First-principles data

An I_{Se} center (site 4 of 4) in trigonal In3Ga5Se4S4 [P3m1, no. 156] (1 out of 12) was studied in SCAN+rVV10 (remark: doubtful: it includes the strain energy of another functional's geometry), where its energy of substitution equals 1.67 eV.
Within r2SCAN+D3(BJ), a Ba_{Y} center in A-type Y2O3 [P-3m1, no. 164] (1 out of 18) is found to have an energy of substitution of 5.71 eV.
Bi substituting for Ba (8-fold site) in Ba2TiO4 [P21/c] (1 in 8) was studied in HSE06 hybrid DFT, where its energy of substitution equals 5.84 eV.
Within SevenNet-0 (machine-learned potential), a Bi_{Te} center (site 4 of 4) in trigonal Cd3Zn5S4Te4 [P3m1, no. 156] (1 out of 12) is found to have an energy of substitution of 1.10 eV.